Within rev-vdW-DF2, SiHMe3 adsorbed on Mo(110), with half a layer of O in threefold hollows (2×1) (coverage 0.89 per nm², intact) (remark: at best metastable, as a reacted form is lower in r2SCAN+rVV10) is found to have a shortest bond from adsorbate H to surface Mo of 2.00 Å.